Simulation summary

orthorhombic Ba3GeS3O2 in Cmm2, No. 35 by r2SCAN+D3(BJ) (remark: doubtful: it includes the strain energy of another functional's geometry) => alloy formation enthalpy from the P-43m parent compounds Ba3GeO5 and Ba3GeS5 3.937 meV per atom